r2SCAN+rVV10 run on a 2-atom Ag cluster on bare NiAl(110), lowest form found, unreacted with the surface (remark: this method missed its lab check) finished: average adatom–adatom binding energy per atom of the cluster, isolated-adatom reference (positive = attractive) = 0.04 eV, binding energy of one atom to the rest of the adsorbed cluster, relative to an isolated adatom (positive if bound) = 0.09 eV, formation energy per atom relative to the bulk metal = 0.28 eV, per-atom atomisation energy of the adsorbed cluster into gas-phase atoms, leaving the clean slab = 2.89 eV